According to DFT-HSE06, a Mn_Al center in AlN (charge +1, spin 3/2, about Cs symmetry, nucleus: N with 1 Mn at 1.87 Å and 3 Al at 1.93 to 1.95 Å, 1.87 Å from the atom with the most spin, mean of 2 alike) has a net p-electron spin within the atom's projector augmented-wave sphere of -0.073 electrons.

At the RPBE on r²SCAN geometries level, Cr migration by the vacancy mechanism in MoSi2 (I4/mmm) (on Mo's site, paired with a vacancy of Mo) (remark: not checked against measurements; an upper bound; activation energies built on it missed their lab check) shows a migration barrier within the (001) plane of 5.85 eV, an upper limit on the migration energy for diffusion in all three dimensions of 7.64 eV and an energy of the highest solute–vacancy exchange transition state above the lowest-energy solute–vacancy pair of 5.05 eV.

At the DFT-HSE06 level, substitutional Si on the Ge site in a freestanding puckered GeS monolayer (remark: the defect holds the carrier little better than the perfect sheet does; such values missed their lab check) shows a trap level E_t − E_v (+2/+1) of -0.65 eV, a trap depth E_c − E_t (+2/+1) of 3.11 eV and a vacuum-aligned ε(+2/+1) of -6.24 eV.

At the DFT-r2SCAN level, an O atom (bonded to 4 Zn; 3.31 Å from the defect) at an O vacancy (charge 0; the missing O was bonded to 4 Zn; nearest metals Zn at 1.5 Å, Zn at 1.5 Å, Zn at 1.9 Å, Zn at 2.4 Å and Zn at 3.4 Å) in amorphous gallium-zinc oxide (1:5 Ga:Zn) (remark: such values missed their lab check; a learned potential made the glass) shows a nuclear quadrupole coupling constant C_Q of ¹⁷O of 2.35 MHz and an asymmetry parameter of the nuclear quadrupole interaction of 0.53.

At the PBEsol ΔSCF on r²SCAN+rVV10 geometries level, an O atom (bonded to C and Ta; accepting 2 H bonds from O; one of 5 alike) of intact adsorbed Ta(OEt)5 on hydroxyl-covered (0001) face of alpha-Al2O3 bearing 15.3 bridged OH groups per square nanometre (surface coverage 0.73 nm⁻²) (remark: not checked against measurements) shows a core-level O 1s binding-energy shift (relative to O bonded to C and Ta in gaseous Ta(OEt)5) of -0.96 eV.

At the r²SCAN + Kubo-Greenwood on PBEsol geometries level, Zr randomly substituted for Si in NiSi (Pnma, no. 62) (12% of Si sites, equivalent to 6.2 per 100 total lattice sites, no thermal vibrations, isotropic average) (remark: many defects may have changed form on relaxing; a cell changed shape, which a film might not allow) shows a residual resistivity ρ_0 of 171 μΩ-cm and a residual electrical resistivity normalized by defect concentration of 27 μΩ cm per % of sites.

According to DFT-r2SCAN, a primary F recoil in AlF3 (176-atom α-AlF3 supercell at 0 K, knock-on atom bonded to 2 Al, direction [-0.81 -0.19 1 0.1], angle to nearest bond 79°, miss distance 0.8 Å at the F atom 3.3 Å ahead, single MD run after a 35.7 eV kick) (remark: not checked against measurements) has a max. PE over trajectory frames (perfect lattice taken as zero) of 24.60 eV.

At the RPBE level, an ordered substitutional alloy with Zn occupying 1/16 of the Cu sites in Cu (Fm-3m, no. 225) (Cu15Zn, no net charge, symmetry Im-3m, stretched along [110], other stresses zero) (remark: not checked against measurements; earlier instabilities weren't tested) shows an ideal strength in tension (first peak of the true stress vs. strain curve) of 4.25 GPa, a nominal tensile strain at the stress maximum of 7.5 % and a change in ideal tensile strength relative to the pure host of -4.1 %.

According to PBEsol ΔSCF on r²SCAN+rVV10 geometries, a C atom (bonded to H and C, and to 2 Ir of the surface) of intact adsorbed C2H2 on Ir(111) with a quarter monolayer of O adsorbed at fcc hollows in a (2×2) pattern (surface coverage 0.98 nm⁻²) (remark: not checked against measurements; a bond of the surface opens) has a vacuum-referenced C 1s binding-energy shift ΔE_b (adsorbate-free work function φ added) from C attached to H and C in gaseous C2H2 of -2.14 eV.

At the PW6B95-D3(BJ)//ωB97X-D3(BJ) level, the post-reaction complex of the gas-phase silylation Ti(CH3CH(CH3)O)4 + Si2H6 → Ti(CH3CH(CH3)O)3(SiH3) + SiH3OCH(CH3)2 (singlet spin state) (remark: not checked against measurements) shows a 298 K enthalpy referenced to the isolated reactants of 4.8 kJ mol⁻¹.

At the rev-vdW-DF2//r²SCAN+rVV10 level, the ligand transfer F* + SiCl3(CH3) → Cl* + SiFCl2(CH3), which hands Cl to a top Mg atom (originally bonded to 5 F) on (110) MgF2 (surface area of 1.58 nm² per cell) (remark: r2SCAN+rVV10 missed its lab check on barriers; a more strongly bound state lies off this path) shows an overall barrier including desorption (largest rise from any state to a later one) of 0.80 eV.

At the PBE0-D3(BJ)/SMD//B3LYP-D4 with no outer waters level, the aqueous conversion of [Hg(SO4)2(H2O)4]²⁻ (octahedral, singlet, ligand bound by 2 sulfuryl O) to [Hg(SO4)2(H2O)3]²⁻ (square pyramidal, singlet, ligand bound by 2 sulfuryl O) (balanced by liquid water; ligand, in any protonation state: sulfate) (remark: not checked against measurements) shows a change in standard Gibbs free energy at 25 °C of -12.6 kJ mol⁻¹.

At the r²SCAN ΔSCF on r²SCAN+rVV10 geometries level, a surface O atom (bonded to H and Hf, and to Zn of the adsorbate; 0.2 Å above the adsorbate-free surface's top heavy atom) beside the adsorbed product of the step O-ZnEt* + H2O → O-Zn(OH)* + C2H6 (earlier: ZnEt2 binds at O-H and loses Et as C2H6) on OH-terminated m-HfO2(-111) (terminal OH: 2.3 nm⁻², bridging OH: 2.3 nm⁻²) (surface coverage 0.76 nm⁻²) (remark: its lab check passed, but had no case like this; the product may have lower forms) shows an E_B(O 1s) (adsorbate-free surface E_vac = 0, calibrated to one experimental line) of 537.42 eV, an O 1s CLS relative to the substrate component of 2.22 eV, an O 1s core-level shift excluding final-state screening, relative to the same line of the substrate of 1.12 eV and a final-state component of the O 1s CLS (referenced to the substrate line) of 1.10 eV.

According to DFT-r2SCAN, polar orthorhombic (Pca21) Hf0.75Zr0.25O2 with Y on 12.5% of the cation sites and compensating vacancies on 3.12% of the O sites (stress-free, one quasi-random Hf21Zr7Y4O62 cell) (remark: not checked against measurements) has a mean electronic dielectric constant of 4.63.

According to harmonic transition-state theory on optB88-vdW//rev-vdW-DF2, the reaction Ni(CH2CHCH2)(Cp)* → Ni(CH2CHCH2)* + (Cp)* on Al/Ni-terminated NiAl(110) precovered with 12.8 Al per nm² (in-plane cell area 0.94 nm²) (remark: the same calculation in rev-vdW-DF2 missed its lab check on clean surfaces' barriers; the surface itself rearranges; the barrier may be far too high, as the path may not begin at the reactant's lowest pose; the saddle has no imaginary mode on a rigid slab; DFT didn't follow the whole path) has a log10(k_f/s⁻¹) at 200 °C of 0.2, a log10(k_f/s⁻¹) at 300 °C of 2.2, a log10(k_f/s⁻¹) at 400 °C of 3.7 and a log10 of the reverse rate constant in s⁻¹ at 300 °C, per site at unit coverages of -7.6.

According to RPBE on r²SCAN geometries, vacancy-assisted Be migration in TaC (Fm-3m, no. 225) (occupying the Ta lattice site, associated with a missing Ta atom) (remark: not checked against measurements; the lowest pair isn't fully relaxed; activation energies built on it missed their lab check) has a migration energy for three-dimensional diffusion of 3.96 eV and an energy of the highest solute–vacancy exchange transition state above the lowest-energy solute–vacancy pair of 3.96 eV.

According to RPBE//r²SCAN+rVV10, the etch reaction HfF4(s) + H2O(g) → HfF3(OH)(g) + HF(g) of periodic bulk crystal of HfF4 (C2/c) (remark: only r2SCAN+rVV10 has a lab check's verdict) has a ΔE_rxn per atom removed (overall reaction) of 1.02 eV.

According to DFT-r2SCAN, a Ga atom (with a share of the trapped electrons; neighbours O at 1.90, 1.95 and 2.04 Å; nearest metal In at 2.66 Å; 2.61 Å from the defect) at interstitial H (charge -1; as a hydroxyl; nearest metals Ga at 2.4 Å, Ga at 2.6 Å, Ga at 2.7 Å, Ga at 2.7 Å and Ga at 2.8 Å) in amorphous indium-gallium oxide (1:5 In:Ga) (remark: a learned potential made the glass; metals trap two of the electrons, and in HSE06 such forms are almost never as stable as charge +1) has a gain ΔN_s in sphere-integrated s-state occupation, referenced to the same atom in the defect-free system of 0.20.

At the DFT-PBEsol level, Hf randomly substituted for Rh in Rh (Fm-3m, no. 225) (c = 2.9/100 per lattice site) shows a density of 12.8 g/cm³ and a volumetric strain with respect to the ideal crystal with an equal number of sites (error bar of at least 0.5 percentage points) of 1.2 %.

According to r²SCAN+rVV10, a single Ru atom adsorbed on monolayer 1T-PtSe2 (remark: this method missed its lab check on metal adatoms) has an atomic adsorption energy with respect to the isolated atom (negative means binding) of -3.028 eV.

At the TASK on r²SCAN geometries level, Be-doped InSb (F-43m, 4.5×10²⁰ cm⁻³, 3.12% of In sites substituted) (periodic dopant array, charge state q = 0, cell fixed to the undoped r2SCAN+rVV10 lattice, no SOC) (remark: the same calculation in HSE06 missed its lab check) shows a computed band gap change of the undoped host at the same hole concentration in a jellium background of 0.003 eV, an optical bandgap increase of the undoped host with as many holes in a homogeneous neutralizing background of 0.410 eV, an optical effective mass for the same hole doping modelled by a uniform neutralising background instead of dopants of 0.364 m0 and an unscreened free-carrier plasma energy of the dopant-free host under p-type jellium doping to the same carrier concentration of 1.31 eV.

According to harmonic transition-state theory on optB88-vdW//rev-vdW-DF2, Co(CH2CHCH2)(CO)* dissociation into Co(CO)* and CH2CHCH2* on Co(0001) (remark: the same calculation in rev-vdW-DF2 missed its lab check on barriers; a ligand is bound by another atom than usual; DFT didn't follow the whole path) has a log10 of the reverse rate constant in s⁻¹ at 300 °C, per site at unit coverages of 8.8.

According to LC-ωPBE-D3(BJ)/SMD//B3LYP-D4, Si–Ge bond oxidation by aqueous H2O2/HCl in the SiH(OH)2-GeH3 cluster model of SiGe (3 additional explicit water molecules, 1 M preassociated etchant, stepwise oxidation) (remark: this method missed its lab check; ωB97M-V's barriers for Ge and SiGe are far above those from measured etch rates) has a Δ‡G at 25 °C (greatest increase from the reactants or any preceding local minimum) of 102.7 kJ mol⁻¹ and a log₁₀(k_TST/s⁻¹) per bond (25 °C, [preassociated etchant] = 1 M) of -5.2.

At the ωB97M-V/C-PCM//B3LYP-D4 level, the aqueous cleavage of the Hf-N bond of Hf(NH2)3-NHHf(NH2)3 (a cluster model of a nitrogen-rich nitride of Hf) by HF2⁻ (3 further explicit waters, etchant at 1 mol/L, an alternative to the lowest path found, a path on which the metal first binds the new group) (remark: this method missed its lab check; the metal has fewer neighbors than in many solids, so may react far more easily than its film; the metal may hold too few waters; ωB97M-V's barriers on metals are below measured ones; forms with a further bridge, which can be much lower, were left out) shows a Δ‡G at 25 °C (greatest increase from the reactants or any preceding local minimum) of 69.0 kJ mol⁻¹.

At the DFT-HSE06 level, an N dangling bond (backed by three Ga) with added F near the interface of Al2O3 on GaN(0001) (1.2 Å into the GaN from interface 2, the N face, (000-1), of GaN against Al2O3) (remark: one site in one model; the passivant doesn't stay bonded at the defect; the defect moves or rebonds away from this site; its depth differs with its charge) shows a net spin moment of the cell at charge -1 of 1 μ_B, a nearest-neighbor distance of the F atom, to Al, charge state -1 of 1.871 angstrom, an IAO partial charge on F (charge state -1) of -0.52 e and a maximum Hirshfeld spin moment on a single atom (N), charge state -1 of 0.77 μ_B.

At the r²SCAN on r²SCAN+rVV10 geometries level, the adsorbed product of the step O-Ti(C5H5)(NMe2)2* + O3 → O-Ti(NMe2)2(C5H5O3)* (earlier: TiCp(NMe2)3 binds at O-H and loses NMe2 as HNMe2) on α-cristobalite SiO2(101) slab with single (Q3) silanols at a coverage of 4.9 nm⁻² (surface coverage 0.61 nm⁻²) (remark: the product may have lower forms) shows an E_vac(with adsorbate) − E_vac(without adsorbate) of -0.58 eV.

According to PBEsol on HSE06 geometries, a Ti_Hf center in HfSiO4 (I41/amd, no. 141) (charge -2, spin 1, about Cs symmetry, nucleus: Hf with 8 O at 2.06 to 2.36 Å, 3.51 Å from the atom with the most spin) (remark: hardly checked against measurements for such a metal; the isotropic part lacks core polarization) has an A_iso(¹⁷⁷Hf) of 6.05 MHz and a dipolar ¹⁷⁷Hf hyperfine coupling constant T (A∥ = a_iso + 2T) of -0.17 MHz.

According to DFT-r2SCAN, CuAl2 (I4/mcm) (C16 structure, in shear on (110) along [001], other stresses relaxed) has a stored elastic energy under 21% shear deformation of 61.7 meV/atom and a stored elastic energy under 22.8% shear deformation of 73.2 meV/atom.

According to RPBE, Pt at the Ru(0001)/TiN(111) coincidence interface with Ti-terminated TiN (areal solute density 1/1.01 nm⁻², commensurate 16:13 surface cells, θ = 13.9°, ε(TiN) = 0.3%, 0.3%) (remark: the same calculation in r2SCAN missed its lab check; an idealized interface, with no sites tried inside the TiN; the conductor would break within itself first) has a Rice-Wang change in work of separation per solute atom, solute on the TiN fracture surface (negative if embrittling) of -0.68 eV.

At the TASK on r²SCAN+rVV10 geometries level, 2H-phase WSe2 (P63/mmc) with 4.17% Ti-for-W substitution (dopant concentration 6.7×10²⁰ cm⁻³) (layered crystal in bulk form, neutral dopant superlattice, r2SCAN+rVV10 cell parameters of the undoped host, SOC excluded) (remark: not checked against measurements; its carriers are neither clearly free nor bound) shows a M_tot per dopant of 1.18 μ_B, a local magnetization on Ti of 0.27 μ_B and a moment carried by the atoms neighbouring titanium of -0.03 μ_B.

At the DFT-PBEsol level, ZnO:Be (25 cat%), layered hexagonal structure with the layers fixed flat (Zn36Be12O48 SQS supercell, one configuration, coherent with wurtzite (0001) at +1% biaxial strain) (remark: not checked against measurements) shows a unit-cell dimension a of 3.123 angstrom and a c-axis lattice parameter of 4.936 angstrom.

At the DFT-r2SCAN level, a freestanding (111) thin film (t = 2.84 nm) of Al2Sc (Fd-3m, no. 227) (atomic layers: 25, termination: Al on Sc (both surfaces), as-cut outer layer spacing: 1.64 Å, temperature: 300 K, current direction: [10-1], projection: atomic spheres) shows a fraction of the ballistic conductance carried by layer 1 from the top (Al) of 2.4 %, a fraction of the ballistic conductance carried by layer 2 from the top (Sc) of 6.8 %, a fraction of the ballistic conductance carried by layer 3 from the top (Al) of 0.5 %, a fraction of the ballistic conductance carried by layer 4 from the top (Sc) of 7.5 %, a fraction of the ballistic conductance carried by layer 5 from the top (Al) of 1.8 % and a fraction of the ballistic conductance carried by layer 6 from the top (Sc) of 6.4 %.